Simulation summary

CuMn3I8 in C2/m
functional: r2SCAN+U+rVV10
⟨q$_{Bader}$⟩(Cu): 0.61 e
⟨q$_{Bader}$⟩(Mn): 1.21 e
⟨q$_{Bader}$⟩(I): -0.53 e

Rb$_2$HgMnBr$_6$ in C2/m
functional: r2SCAN+U+rVV10
⟨q$_{Bader}$⟩(Rb): 0.87 e
⟨q$_{Bader}$⟩(Hg): 0.78 e
⟨q$_{Bader}$⟩(Mn): 1.36 e
⟨q$_{Bader}$⟩(Br): -0.64 e

V$_4$RuRh$_4$ in I4/mmm
functional: r2SCAN
⟨q$_{Bader}$⟩(V): 0.91 e
⟨q$_{Bader}$⟩(Ru): -0.40 e
⟨q$_{Bader}$⟩(Rh): -0.81 e

Ba$_3$Mg$_2$P$_4$ in C2/m
functional: r2SCAN+rVV10
⟨q$_{Bader}$⟩(Ba): 1.32 e
⟨q$_{Bader}$⟩(Mg): 1.58 e
⟨q$_{Bader}$⟩(P): -1.78 e

Mg$_2$Pd$_3$Al$_9$ in C2/c
functional: r2SCAN
⟨q$_{Bader}$⟩(Mg): 1.60 e
⟨q$_{Bader}$⟩(Pd): -3.77 e
⟨q$_{Bader}$⟩(Al): 0.90 e

SrAu$_2$Sn$_2$ in I4/mmm
functional: r2SCAN
⟨q$_{Bader}$⟩(Sr): 1.46 e
⟨q$_{Bader}$⟩(Au): -0.88 e
⟨q$_{Bader}$⟩(Sn): 0.15 e

EuYSi$_4$N$_7$ in P6$_3$mc
functional: r2SCAN
⟨q$_{Bader}$⟩(Eu): 1.53 e
⟨q$_{Bader}$⟩(Y): 2.16 e
⟨q$_{Bader}$⟩(Si): 3.15 e
⟨q$_{Bader}$⟩(N): -2.32 e

SrMg2Sn4 in C2/c
functional: r2SCAN
⟨q$_{Bader}$⟩(Sr): 1.35 e
⟨q$_{Bader}$⟩(Mg): 1.46 e
⟨q$_{Bader}$⟩(Sn): -1.06 e

C$_8$H$_4$Br$_6$ in P2$_1$/c
functional: r2SCAN+rVV10
⟨q$_{Bader}$⟩(C): -0.01 e
⟨q$_{Bader}$⟩(H): 0.08 e
⟨q$_{Bader}$⟩(Br): -0.04 e

Ti$_2$MnCo$_3$ in P-3m1
functional: r2SCAN
⟨q$_{Bader}$⟩(Ti): 1.36 e
⟨q$_{Bader}$⟩(Mn): 0.30 e
⟨q$_{Bader}$⟩(Co): -1.01 e

SrMg$_2$Ga in P4/nmm
functional: r2SCAN
⟨q$_{Bader}$⟩(Sr): 1.27 e
⟨q$_{Bader}$⟩(Mg): 0.71 e
⟨q$_{Bader}$⟩(Ga): -2.69 e

CuFeBr$_2$Cl$_2$ in P1
functional: r2SCAN+U+rVV10
⟨q$_{Bader}$⟩(Cu): 0.68 e
⟨q$_{Bader}$⟩(Fe): 1.46 e
⟨q$_{Bader}$⟩(Br): -0.49 e
⟨q$_{Bader}$⟩(Cl): -0.59 e

Y$_3$Rh$_7$Ge$_4$ in C2/m
functional: r2SCAN
⟨q$_{Bader}$⟩(Y): 1.75 e
⟨q$_{Bader}$⟩(Rh): -0.72 e
⟨q$_{Bader}$⟩(Ge): -0.06 e

ScHfCoSi$_2$ in C2/m
functional: r2SCAN
⟨q$_{Bader}$⟩(Sc): 1.55 e
⟨q$_{Bader}$⟩(Hf): 1.34 e
⟨q$_{Bader}$⟩(Co): -0.83 e
⟨q$_{Bader}$⟩(Si): -1.03 e

Mn$_3$OF$_5$ in Cm
functional: r2SCAN+U
⟨q$_{Bader}$⟩(Mn): 1.75 e
⟨q$_{Bader}$⟩(O): -1.18 e
⟨q$_{Bader}$⟩(F): -0.81 e

SrThP$_2$ in R-3m
functional: r2SCAN+rVV10
⟨q$_{Bader}$⟩(Sr): 1.44 e
⟨q$_{Bader}$⟩(Th): 2.10 e
⟨q$_{Bader}$⟩(P): -1.77 e

Ba$_8$Pt$_3$S in R-3m
functional: r2SCAN+rVV10
⟨q$_{Bader}$⟩(Ba): 0.89 e
⟨q$_{Bader}$⟩(Pt): -1.80 e
⟨q$_{Bader}$⟩(S): -1.50 e

Ti$_8$PtSn$_2$ in C2/m
functional: r2SCAN
⟨q$_{Bader}$⟩(Ti): 0.66 e
⟨q$_{Bader}$⟩(Pt): -2.29 e
⟨q$_{Bader}$⟩(Sn): -1.48 e

La(OH)$_2$I in P2$_1$/m
functional: r2SCAN
⟨q$_{Bader}$⟩(La): 2.20 e
⟨q$_{Bader}$⟩(O): -1.32 e
⟨q$_{Bader}$⟩(H): 0.57 e
⟨q$_{Bader}$⟩(I): -0.69 e

Ca2ZnP2 in P21/c
functional: r2SCAN
⟨q$_{Bader}$⟩(Ca): 1.44 e
⟨q$_{Bader}$⟩(Zn): 0.45 e
⟨q$_{Bader}$⟩(P): -1.66 e

CaLaCuSi$_3$ in Fmmm
functional: r2SCAN
⟨q$_{Bader}$⟩(Ca): 1.40 e
⟨q$_{Bader}$⟩(La): 1.47 e
⟨q$_{Bader}$⟩(Cu): -0.61 e
⟨q$_{Bader}$⟩(Si): -0.75 e

Cu$_2$Ge in I4/mmm
functional: r2SCAN
⟨q$_{Bader}$⟩(Cu): 0.03 e
⟨q$_{Bader}$⟩(Ge): -0.05 e

Cs$_2$LiNp$_2$S$_6$ in C2/m
functional: r2SCAN+rVV10
⟨q$_{Bader}$⟩(Cs): 0.82 e
⟨q$_{Bader}$⟩(Li): 0.91 e
⟨q$_{Bader}$⟩(Np): 2.04 e
⟨q$_{Bader}$⟩(S): -1.10 e

Tl3Ba2USe6 in C2/m
functional: r2SCAN+rVV10
⟨q$_{Bader}$⟩(Tl): 0.54 e
⟨q$_{Bader}$⟩(Ba): 1.44 e
⟨q$_{Bader}$⟩(U): 1.99 e
⟨q$_{Bader}$⟩(Se): -1.08 e